| Formula | Symmetry | System | Theory | Calculated widest DOS gap near the Fermi level EF [eV] | Calculated energy of the lowest unoccupied state relative to the highest occupied state [eV] |
|---|---|---|---|---|---|
| GaIn₄ScN₆ | No. 143 | aluminum on the indium site (site 1 of 2), site fraction 1/12 | GW (G₀W₀@PBEsol) | 1.702 | 1.702 |